Computed values

Task: estimate the r2SCAN+rVV10 result for one Ga atom on free-standing monolayer 1H-WSe2 with one Se vacancy in the upper face (where it lands from above, in a periodic sheet of 80 atoms).
Answer: E_HOMO − E_vac (atom side) -5.21 eV and absolute LUMO level on the vacuum scale, atom side -4.40 eV

Q: What does ωB97M-V/SMD//B3LYP-D4 give for the intermediate in the aqueous cleavage of the Al-N bond of [Al(OH)3-NH2]⁻ (a cluster model of AlN in an alkali) by HCl (3 further explicit waters, etchant at 1 mol/L, its parts already together, a path on which the metal first binds the new group; at this point: with the bond whole and a new group other than water on the metal)?
A: The WBI(Al–N_leaving) is 0.34, the IAO atomic charge at the Al centre is 1.36 e, the IAO charge q(N) of the leaving atom is -0.80 e and the Wiberg index of the Al–Cl bond just formed is 0.51.

Q: What does ωB97X-D3(BJ) give for gaseous In(CH3)F2?
A: The electric dipole magnitude is 4.62 D.

Q: What does PBEsol give for brookite TiO2 with 4 Sc for Ti and 2 O vacancies in 8 formula units (relaxed to zero stress, lowest-energy configuration sampled) (remark: the same calculation in r2SCAN+rVV10 missed its lab check; the rutile cell is probably only metastable; the brookite cell is probably only metastable; the brookite cell is partly reconstructed; these methods wrongly put other TiO2 phases below rutile; the brookite cell's phonons weren't tested)?
A: The relative energy (rutile = 0) is -207.8 meV per formula unit.

Task: estimate the r2SCAN+rVV10 result for the reaction OH(surface) + HCl(g) → Cl(surface) + H2O(g) on hydroxylated monoclinic HfO2(001), with 7.6 bridging OH per nm², after replacing 1.9 OH per nm² by Cl (1.05 nm² cell) (remark: not checked against measurements).
Answer: ΔEr averaged over coverage from 0 to this value 0.01 eV and mean energy change of the reaction on going from 0.9 nm⁻² to this coverage -0.07 eV

Q: What does LAK on r2SCAN geometries give for an O vacancy (charge +1; the missing O was bonded to 1 In, 1 Ga and 1 Zn; nearest metals Ga at 1.9 Å, Zn at 2.3 Å, In at 2.6 Å, Zn at 3.0 Å and In at 3.5 Å) in amorphous In-Ga-Zn-O (In:Ga:Zn = 4:2:3) (remark: not checked against measurements; a learned potential made the glass; it may ionize in a larger cell; this form is never the stable one in HSE06)?
A: The standard deviation of the complete electron paramagnetic resonance line shape from hyperfine coupling to indium, gallium and hydrogen nuclei is 118.7 mT, the residual In, Ga and H hyperfine-induced ESR width without the dominant nucleus (SD of the full spectrum about its centre) is 15.8 mT and the spin participation ratio (as a fraction of a cell of about 170 atoms) is 0.027.

Task: estimate the r2SCAN result for a Ga atom (bonded to 4 O; 3.18 Å from the defect) at interstitial H (charge +1; as a hydroxyl; nearest metals Zn at 2.4 Å, In at 2.6 Å, In at 2.9 Å, In at 3.1 Å and Ga at 3.2 Å) in amorphous InGaZnO4 with a low mass density of 5.24 g cm⁻³ (remark: not checked against measurements; a learned potential made the glass; without the cell's charged background, about 0.2 eV higher per unit of positive charge; with the core hole its sign may differ).
Answer: initial-state Ga 1s core-level shift (CLS) from the mean Ga binding energy in the defect-free film 0.03 eV and initial-state contribution to the Ga 1s binding energy shift, referenced to the same atom with no defect present 0.08 eV

Q: What does HISS give for oxygen vacancy near the a-Al2O3/a-InGaZn4O7 interface (mixed Ga/In/Zn coordination (1/1/1), 6.7 Å inside a-InGaZn4O7 from interface 2) (remark: one site in one model; shallow levels aren't counted; a lower structure may be missing)?
A: The stable charge state q at EF = EV (amorphous InGaZn4O7) is 2 e and the equilibrium defect charge in the n-type limit, EF = EC of amorphous InGaZn4O7 is 0.00 e.

Q: What does ωB97X-D3(BJ) give for gaseous VMe4 (name: tetramethylvanadium)?
A: The ZPVE is 3.759 eV.

Task: estimate the transition-state theory on PBEsol with r2SCAN+rVV10's prefactor result for a single H adatom on clean Si(100)-p(2×2) with buckled dimers (remark: the same calculation in r2SCAN+rVV10 missed its lab check on barriers; the search for paths was incomplete; the prefactor is assumed, and may be tenfold off).
Answer: rate constant k_hop(25 °C) per path, second easiest direction 1.5e-16 s⁻¹, rate constant k_hop(100 °C) per path, second easiest direction 1e-10 s⁻¹, rate constant k_hop(250 °C) per path, second easiest direction 0.00046 s⁻¹ and rate constant k_hop(400 °C) per path, second easiest direction 2.3 s⁻¹

Task: estimate the ωB97M-V//ωB97X-D3(BJ) result for the gas-phase dissociative ionization e⁻ + WF5(OiPr) → WF5⁺ + OiPr + 2 e⁻ (remark: not checked against measurements).
Answer: 0 K thermochemical limit for the reaction 13.05 eV

Q: What does ωB97M-V//ωB97X-D3(BJ) give for the gas-phase dissociation W(NtBu)(NMe2)2⁻ → W(NMe2)2 + NtBu⁻ (remark: not checked against measurements; a ground state's spin is unsure)?
A: The ΔE_diss(0 K) is 5.67 eV.

Task: estimate the LAK on r2SCAN geometries result for Si3Ge (P-4m2) with Al on 4.17% of the Si sites (1.5×10²¹ cm⁻³) (ordered alloy, periodic array of neutral dopants, site beside 2 Si and 2 Ge, at the undoped r2SCAN lattice, site symmetry mm2, no spin-orbit coupling) (remark: not checked against measurements; another form is close in energy, and other methods may prefer it).
Answer: doped-to-undoped band velocity ratio at the Fermi surface, corrected for supercell band folding 0.98, unfolded spectral weight at the Fermi level 78 %, site-projected band weight on Al (Fermi surface) 6.0 % and percentage contribution of the replaced atom to the undoped band at the Fermi level 2.8 %

Task: estimate the r2SCAN+rVV10 result for zinc- and hafnium-codoped wurtzite AlN, with 16.7% and 16.7% of cation sites occupied, respectively ((0001) film, biaxial strain ε = -1%, one Al32Zn8Hf8N48 quasirandom cell, no domain walls) (remark: not checked against measurements).
Answer: e33 1.86 C m⁻², e31 -0.70 C m⁻², e15 -0.38 C m⁻² and substrate-clamped piezoelectric coefficient (e31,f) -1.51 C m⁻²

Q: What does PBEsol give for (Y, Ta):HfO2, antipolar orthorhombic Pbca, Y/(all cations) = 3.12%, Ta/(all cations) = 3.12% (zero external stress, random alloy modelled by one Hf30YTaO64 SQS) (remark: not checked against measurements)?
A: The energy relative to the polar orthorhombic Pca2_1 phase is -16.8 meV per formula unit.

Task: estimate the r2SCAN+rVV10 result for the reaction NH2(g) + H* → NH3(g) (abstraction by a radical) at a surface Si atom on H-covered 4H-SiC(11-20) (1.07 nm² surface cell).
Answer: zero-point energy correction to the adsorption energy before reaction 0.06 eV and zero-point vibrational contribution to the energy of reaction, from isolated reactants to isolated products 0.17 eV

Task: estimate the transition-state theory on r2SCAN+rVV10 result for MoO2Cl2 adsorbed on a full inhibitor layer of butylphosphonic acid (bound by BuPO3H2 → PC4H10O3* + ½ H2; 5.7 per nm²), less one molecule per cell, on bare Ru(0001) (1.57 nm² cell) (remark: not checked against measurements; the reference layer relaxed to a lower form; with estimated vibrations).
Answer: Arrhenius parameter Ea of molecular desorption at 400 °C 2.56 eV, log10(A_des / s⁻¹) for molecular desorption at 400 °C 17.4, log10 of the rate constant for non-dissociative desorption in s⁻¹ at 250 °C -7.3, log10 of the rate constant for non-dissociative desorption in s⁻¹ at 400 °C -1.8 and log10 of the rate constant for non-dissociative desorption in s⁻¹ at 550 °C 1.7

Q: What does rev-vdW-DF2//r2SCAN+rVV10 give for MoCl5 adsorbed on a full inhibitor layer of butylphosphonic acid (bound by BuPO3H2 + OH* → PC4H10O3* + H2O; 3.4 per nm²) on OH-terminated amorphous SiO2 (4.1 OH nm⁻²) (1.45 nm² supercell) (remark: not checked against measurements; one patch of a glass that a learned potential made; the slab has a lower form)?
A: The adsorption energy for molecular (undissociated) adsorption, negative if favorable is -0.63 eV.

Q: What does r2SCAN + Boltzmann transport with a constant mean free path give for Sc3P2 in #62 (r2SCAN-relaxed structure, b < a < c) (remark: not checked against measurements)?
A: The transverse orbital magnetoresistance Δρ/ρ at Bλ = 100 T nm (averaged over three axes) is 1.3 %, the transverse orbital magnetoresistance Δρ/ρ at Bλ = 1000 T nm (averaged over three axes) is 45 %, the longitudinal orbital MR ratio [ρ(B) − ρ(0)]/ρ(0) at Bℓ = 100 T nm, three-axis mean is 0.52 % and the longitudinal orbital MR ratio [ρ(B) − ρ(0)]/ρ(0) at Bℓ = 1000 T nm, three-axis mean is 16 %.

Q: What does PBEsol give for SrZrO3 crystallized in a perovskite lattice ((110) film, -2% biaxial epitaxial strain, Pnma, apc ≤ bpc) (remark: not checked against measurements)?
A: The lattice constant a is 4.088 Å, the lattice parameter b is 4.088 Å, the lattice parameter c is 4.008 Å, the cell volume per formula unit is 66.92 Å³, the mean angle subtended at a shared anion by adjacent octahedral cations is 153.9 deg and the maximum deviation of the cell angles from 90° is 2.2 deg.

Task: estimate the r2SCAN result for the H_i defect in B3 AlAs (charge +1, Cs but nearly C3v symmetry, local vibrational mode: the 2nd highest of 6) (remark: may lie within the host's longitudinal optical band).
Answer: harmonic wavenumber ν̃ 418 cm⁻¹, harmonic vibrational frequency (64-site supercell, single k-point) 422 cm⁻¹ and harmonic vibrational frequency of the deuterated defect (H → D) 409 cm⁻¹

Q: What does ωB97X-D3(BJ) give for the CoCl(CO)3···SiH2ClCH2CHCH2 product complex formed by gas-phase ligand exchange between Co(CH2CHCH2)(CO)3 and SiH2Cl2 (total electron spin 0)?
A: The d(Co–C) for the bond broken by the reaction is 2.09 Å, the Co–C Mayer BO (bond cleaved in the reaction) is 1.15, the d(Si–Cl) for the bond broken by the reaction is 3.76 Å, the Si–Cl Mayer BO (bond cleaved in the reaction) is 0.00, the Co-Cl bond distance (bond that forms during the reaction) is 2.26 Å and the bond order (Mayer) of the Co–Cl bond formed on going from reactants to products is 0.89.

Q: What does RPBE give for fcc Al Σ7 (321)[-111] symmetrical tilt boundary containing Ga (one segregated atom for every 1.19 nm² of boundary) (remark: only its sign in r2SCAN was checked against measurements)?
A: The change in ideal work of separation per segregant atom, Rice-Wang thermodynamic model, segregant at its most favourable site on either fracture surface (negative if embrittling) is -0.34 eV.

Q: What does rev-vdW-DF2 give for cyclo[C(CCH2)CCHCHCH]* + * → cyclo[C(CCH)CCHCHCH]* + H* on NiAl(110) (Al/Ni-terminated)?
A: The breaking C-H bond distance at the TS is 1.66 Å, the ν‡ (magnitude of the imaginary frequency, fixed slab) is 774 cm⁻¹, the net adsorbate charge at the transition state from Bader analysis is -2.26 e and the ZPE correction to the forward barrier is -0.15 eV.

Q: What does RPBE//rev-vdW-DF2 give for the reaction Co(EtCp)2(g) → Co(s) + 19/2 C(s) + 9/2 CH4(g) (remark: this method missed its lab check, putting depositions too far uphill)?
A: The ΔE_rxn (electronic) is -4.39 eV, the reaction free energy at 200 °C with each gas at 1 bar is -6.52 eV, the reaction free energy at 300 °C with each gas at 1 bar is -6.92 eV and the reaction free energy at 400 °C with each gas at 1 bar is -7.29 eV.

Q: What does r2SCAN+rVV10//rev-vdW-DF2 give for H-H bond scission in adsorbed H2 to give 2 H* on Ir(111) precovered by 23.3 B nm⁻² (surface cell area 1.03 nm²) (remark: the same calculation in rev-vdW-DF2 missed its lab check on clean surfaces' barriers; the search may have missed a lower arrangement of the layer; the clean surface's value is doubtful)?
A: The transition-state energy relative to that on the clean surface, both referenced to the gas phase is 0.24 eV.

Q: What does optB88-vdW//rev-vdW-DF2 give for adsorbed SiH2I2 on NiSi(111) (mixed Ni/Si termination, 2.6 Si/nm² preadsorbed) (surface cell area 1.16 nm²) (remark: the same calculation in rev-vdW-DF2 missed its lab check on clean surfaces; an adsorbed state may be short-lived; it binds differently on the clean surface)?
A: The adsorption energy penalty vs. the clean surface (positive = weaker binding) is 0.03 eV.

Q: What does HSE06 on r2SCAN+rVV10 geometries give for rock salt AlN with Mg on 4.17% of the cation sites and Ti on 4.17% of the cation sites (stress-free, one quasi-random Al44Mg2Ti2N48 cell) (remark: not checked against measurements)?
A: The VBM position with the wurtzite VBM as zero, anion-aligned is 0.77 eV and the conduction-band offset relative to the wurtzite phase, aligned at the anions is -0.68 eV.

Task: estimate the rev-vdW-DF2 result for the reaction Ta(HBr)(NH)Br2* → Ta(NH)Br2* + HBr* on N-terminated ε-TaN(10-11) (remark: this method missed its lab check).
Answer: activation energy (Ea) relative to the adsorbed reactant state 0.35 eV

Task: estimate the ωB97M-V/SMD//B3LYP-D4 result for the wet-chemical oxidation of the Ge-Si bond in SiGe (Ge(SiH3)(OH)2-SiH3 cluster) by F⁻-containing aqueous H2O2 (stepwise oxidation by 1 molar preassociated etchant with 3 added explicit waters) (remark: this method missed its lab check).
Answer: Gibbs energy of the fourth transition state relative to the separated reactants (Ge-O forms, O-O breaks and 2 H transfers, 25 °C) 69.2 kJ/mol and Gibbs free energy change from the separated reactants to the product complex at 25 °C -453.3 kJ/mol

Q: What does rev-vdW-DF2 give for the (113) surface of TiSi2 in Fddd (outer planes as cut: Si/Si/Si/Si at depths of 0.0/0.6/0.8/1.4 Å, axes: 4.8 × 8.3 × 8.5 Å) (remark: not checked against measurements)?
A: The E_surf (at mid-range chemical potentials) is 2.01 J/m2, the E_surf (Si-poor limit) is 2.05 J/m2 and the E_surf (Si-rich limit) is 1.97 J/m2.

Task: estimate the transition-state theory on ωB97M-V//r2SCAN+rVV10 result for phenol adsorbed on OH-terminated amorphous Al2O3 (7.2 OH nm⁻²) (cell footprint 1.11 nm², gas pressure set to 10 Pa) (remark: not checked against measurements; includes a surface proton's move; one patch of a glass that a learned potential made; the slab has a lower form).
Answer: log10(equilibrium coverage) of the molecularly adsorbed species at 250 °C, as a fraction of sites and with reactions neglected -2.1